| compound | symmetry | theory | VB spin splitting [meV] | spin-splitting energy ΔE (CB) [meV] |
|---|---|---|---|---|
| Na2NbPN4 | I-4 | r²SCAN with spin–orbit coupling | 34 | 0.00 |